Simulation summary

AuInO3 (#15), -3% (010) biaxial strain, out-of-plane dimension fixed | DFT-PBE | shortest distance from In to its first shell of neighbours 2.157 Å | longest distance from In to its first shell of neighbours 2.330 Å
tetragonal NbRu, under uniaxial strain of +1% in the [110] direction, other dimensions fixed | DFT-PBE | lowest optical phonon at the zone centre (negative if imaginary) 127.6 cm⁻¹